Calculated properties

DD-PBE0 on HSE06 geometries predicts that Ti on Al's site next to Zr on Al's site in wurtzite AlN in P63mc (charge +1, spin 1/2, about Cs symmetry, nucleus: Al with 4 N at 1.88 to 1.93 Å, 3.0 Å from the atom with the most spin) has a ²⁷Al quadrupolar coupling constant of 4.43 MHz and a spin-up minus spin-down electron count in the atom's Voronoi cell of 0.008 electrons.
PBEsol on HSE06 geometries gives the yttrium–carbon complex (YAl–CAl) in corundum (Al₂O₃) (charge 0, spin 1/2, about C1 symmetry, nucleus: Al with 6 O at 1.78 to 2.18 Å, 3.16 Å from the atom with the most spin, mean of 2 alike) (remark: the sign means little, as η is near 1) a ²⁷Al quadrupolar coupling constant of -8.12 MHz.